First-principles data

crystal & space group & system & theory & theoretical band gap [eV] \\
\hline
NiCo₃Si₈ & Pm3̄m, no. 221 & (110) biaxial strain, ε = -4.5% & PBEsol & 0.0 \\